Within r2SCAN meta-GGA, interstitial B at the metastable form of the coincidence interface of Si-terminated NiSi2(111) with O-terminated α-quartz SiO2(0001) (one solute atom per 0.88 nm², matched at 7:4 surface cells, rotated by 19.1°, SiO2 strained by 2.4% and 2.4%) (remark: not checked against measurements; an idealized interface, with no sites tried inside the SiO2; the partner has distorted; the clean interface may be only metastable; the conductor would break within itself first; the fracture surfaces are metastable; the bare oxygen-rich face may have a lower form) is found to have a free-surface segregation energy from an interstitial site in bulk NiSi2 (negative if bound), solute on the NiSi2 fracture surface of -3.61 eV.
interstitial F at the coincidence interface of Si-terminated NiSi2(111) with Ti-terminated TiN(111) (one solute atom per 0.88 nm², matched at 7:12 surface cells, rotated by 10.9°, TiN strained by -2.8% and -2.8%) was studied in r2SCAN meta-GGA (remark: not checked against measurements; an idealized interface, with no sites tried inside the TiN; the conductor would break within itself first), where its energy to move a solute from an interstitial site in bulk NiSi2 to the TiN fracture surface (negative if bound) equals -5.11 eV.